Calculated properties

Within r²SCAN, a P_{Hf} center in monoclinic hafnium oxide (spin state with total moment 0 μB for defect charge +1 and 1 μB for defect charge 0, metastable form of the defect at charge +1) (remark: one charge is never the lowest (negative U); this method missed its lab check) is found to have a transition level above valence band (+1/0) of 2.27 eV and a transition level below conduction band (+1/0) of 2.31 eV.
a single O dopant replacing a host atom 2.1 Å under the Ru(0001) surface (relaxed O position: off-site) was studied in RPBE on rescaled rev-vdW-DF2 geometries (remark: the same calculation in rev-vdW-DF2 missed its lab check on pure metals), where its substitution energy (O taken from gaseous H2O minus H2, Ru returned to solid Ru) equals 3.95 eV and its segregation energy (from the like site 4.2 Å deep, negative if this site is favored) equals -0.11 eV.
an atomic H overlayer on Si-terminated PtSi(011), with axes b < a < c (surface cell area 1.58 nm²) was studied in rev-vdW-DF2, where its work function (7.6 per nm²) equals 4.91 eV, its mean Bader charge per adsorbate (7.6 per nm²) equals -0.44 e, its work function (10.1 per nm²) equals 4.90 eV, its mean Bader charge per adsorbate (10.1 per nm²) equals -0.35 e, its work function (12.7 per nm²) equals 4.80 eV and its mean Bader charge per adsorbate (12.7 per nm²) equals -0.29 e.
An O atom (bonded to 2 Ga and 1 Zn; 3.71 Å from the defect) at interstitial H (charge -1; as H on metal; nearest metals In at 1.7 Å, In at 3.0 Å, Ga at 3.2 Å, In at 3.3 Å and Zn at 3.6 Å) in amorphous InGaZnO4 of low density (4.75 g/cm³) was studied in r²SCAN (remark: such values missed their lab check; a learned potential made the glass; usually not the lowest form at this charge; the sign means little, as η is near 1), where its quadrupole coupling C_Q of ¹⁷O equals 4.23 MHz and its field-gradient asymmetry η equals 0.93.